Calculated properties

RuCo2Al3 [P4/mmm], (110) surface, 8.2 Å film by HSE12 (remark: doubtful: the cells may be in different spin or electronic states, so their differences needn't come from the stated change) -> workfunction 4.67 eV
AgAsS [Pnma], (001) surface plane, t_film = 11.8 Å by HLE17 -> workfunction 5.86 eV